Simulation summary

Q: What does DFT-PBEsol give for the (110) tetragonal WTiN surface in I41md (4.5 Å thick film)?
A: The workfunction is 3.82 eV.

Task: estimate the r2SCAN+SOC result for the (101) tetragonal Cu4PdPt5 surface in P4/mmm (10.8 Å thick film).
Answer: workfunction 4.97 eV

Q: What does DFT-PBEsol give for the (10-10) rhombohedral Y2SiSe surface in R-3m (7.0 Å thick film)?
A: The workfunction is 3.72 eV.

Task: estimate the MS0 result for the (100) tetragonal SnAg3 surface in I4/mmm (4.2 Å thick film) (remark: doubtful: the k-mesh, or the interpolation on it, may be too coarse).
Answer: workfunction 4.25 eV

Task: estimate the DFT-r2SCAN result for the (001) surface of NbCo3 in Pmmn (9.0 Å film) (remark: doubtful).
Answer: workfunction 4.09 eV

Q: What does r2SCAN+SOC give for the (10-10) trigonal In3Sb2 surface in P-3m1 (12.7 Å thick film)?
A: The workfunction is 4.30 eV.

Task: estimate the DFT-r2SCAN result for a slab model of the (001) surface of Mn3P (t ≈ 9 Å, outermost Mn atoms replaced with V) (remark: doubtful).
Answer: workfunction 4.38 eV

Task: estimate the DFT (LDA) result for the (100) surface of YCo2Si2 in I4/mmm (7.7 Å film).
Answer: workfunction 4.50 eV

Q: What does DFT-PBEsol give for the (110) orthorhombic Pd3Se surface in Cmcm (13.6 Å thick film)?
A: The workfunction is 4.95 eV.

Task: estimate the r2SCAN+D3(BJ) result for the (101) tetragonal In2ScY2 surface in P4/mbm (7.6 Å thick film).
Answer: workfunction 3.40 eV

Task: estimate the DFT-HSE06 result for the (11-20) rhombohedral ZnNiPd2Sc4 surface in R-3m (6.9 Å thick film).
Answer: workfunction 3.53 eV

Task: estimate the DFT-r2SCAN result for the (110) surface of HfAuAg in P4/mmm (7.5 Å film).
Answer: workfunction 4.41 eV